With HSE06+D3(BJ), we obtain for In substituting for Sn (site 3 of 3) in TiSn3S6Se2 (P3m1) (1 in 12) a theoretical HOMO-LUMO gap of 0.000 eV.
With HSE12s, we obtain for a substitutional Lu impurity at the Mo site (LuMo) in rocksaline MgMoN₂ (substituted fraction x = 1/8) a theoretical HOMO-LUMO gap of 0.000 eV.
Calculations on a neutral Ga vacancy (VGa) in CsGaBiH (P3m1, no. 156) (36 atoms per supercell) with HSE06 yield a theoretical HOMO-LUMO gap of 0.000 eV.
Calculations on a substitutional Li impurity at the Pb site (LiPb) (site 2 of 3) in Pb₃SnS₄ (P2₁/m, no. 11) (substituted fraction x = 1/12) with PBEsol yield a theoretical HOMO-LUMO gap of 0.000 eV.
With GW (G₀W₀@r2SCAN), we obtain for a neutral As vacancy (VAs) (site 2 of 2) in Sr₃Ga₂As₄ (C2/c, no. 15) (36 atoms per supercell) a theoretical HOMO-LUMO gap of 0.360 eV.
Calculations on Hg substituting for Ag in ScAgSe2 (P-3m1) (1 in 9) with WC yield a theoretical HOMO-LUMO gap of 0.000 eV.
With PBEsol+D3(BJ), we obtain for As substituting for Te (4-fold site) in AuInTe2 (P21) (1 in 16) a theoretical HOMO-LUMO gap of 0.000 eV.
Calculations on a substitutional Sb impurity at the Te site (SbTe) (site 3 of 3) in Pb₅CdSe₃Te₃ (P3m1, no. 156) (substituted fraction x = 1/12) with HSE06 yield a theoretical HOMO-LUMO gap of 0.000 eV.
With PBEsol, we obtain for a substitutional F impurity at the C site (FC) (site 1 of 3) in moissanite-6H (SiC) (substituted fraction x = 1/24) a theoretical HOMO-LUMO gap of 0.000 eV.
With HSE06, we obtain for a neutral Ga-on-As antisite (GaAs) (site 4 of 7) in In₇GaPAs₇ (P1, no. 1) (32 atoms per supercell) a theoretical HOMO-LUMO gap of 0.000 eV.
Calculations on Ca substituting for K in K2Na3AuO4 (C2/m) (1 in 6) with HSE06 (remark: doubtful: the k-mesh, or the interpolation on it, may be too coarse) yield a theoretical HOMO-LUMO gap of 0.061 eV.
With r2SCAN, we obtain for a neutral Mo vacancy (site 4 of 4) in Mo2S3Te (Pmm2) (24-atom cell) (remark: doubtful: the moment doesn't fit the electron count, so bands are partly filled on this k-mesh) a theoretical HOMO-LUMO gap of 0.000 eV.
Calculations on Hf substituting for Nb in NbRhCuIn (F-43m) (1 in 8) with PBEsol yield a theoretical HOMO-LUMO gap of 0.000 eV.
Calculations on a substitutional Si impurity at the Ga site (SiGa) (next to 2 As, 1 P and 1 Sb) in Ga₆PAs₃Sb₂ (C2, no. 5) (substituted fraction x = 1/24) with LDA yield a theoretical HOMO-LUMO gap of 0.000 eV.
Calculations on a neutral F vacancy (VF) in CaCrF₆ (R3̄, no. 148) (32 atoms per supercell) with LC-ωPBE yield a theoretical HOMO-LUMO gap of 6.890 eV, a net spin magnetic moment per cell of 9 μB and a largest local magnetic moment (spin contribution) of 2.466 μB.
With LDA, we obtain for a neutral Al vacancy (VAl) (next to 4 S) in AlPS₂Se₂ (P222, no. 16) (24 atoms per supercell) a theoretical HOMO-LUMO gap of 0.393 eV.
With vdW-DF-cx, we obtain for In7AlPAs7 (Pmm2) a theoretical HOMO-LUMO gap of 0.056 eV.
Calculations on a substitutional P impurity at the S site (PS) in Sn₃S₂Se₄ (P3̄m1, no. 164) (12.5% P-doped) with LDA (remark: doubtful: the moment doesn't fit the electron count, so bands are partly filled on this k-mesh) yield a theoretical HOMO-LUMO gap of 0.000 eV.
Calculations on Br substituting for S (site 3 of 3) in In2Sb2S3Te3 (R3m) (1 in 12) with rVV10 yield a theoretical HOMO-LUMO gap of 0.000 eV.
Calculations on a substitutional In impurity at the Sr site (In_Sr) (10-fold site) in palmierite-type Sr₃V₂O₈ (16.7% In-doped) with HSE06 yield a theoretical HOMO-LUMO gap of 0.000 eV.
Calculations on a neutral S self-interstitial (Sᵢ) in LaScNiS₃ (P2₁/m, no. 11) (24 atoms per supercell) with optB86b-vdW+U yield a theoretical HOMO-LUMO gap of 0.000 eV.
With PBEsol, we obtain for a substitutional P impurity at the O site (PO) (site 1 of 4) in CsB₂TaO₆ (Pmn2₁, no. 31) (substituted fraction x = 1/24) a theoretical HOMO-LUMO gap of 0.213 eV.
With HSE06, we obtain for a neutral Si vacancy (VSi) (next to 4 Si) in ordered Sn₀.₃₇₅Si₀.₆₂₅ (I4̄2m, no. 121) (40 atoms per supercell) a theoretical HOMO-LUMO gap of 0.000 eV.
With PBEsol, we obtain for SnGe₂As₄ (P4̄2m, no. 111) a theoretical HOMO-LUMO gap of 0.000 eV.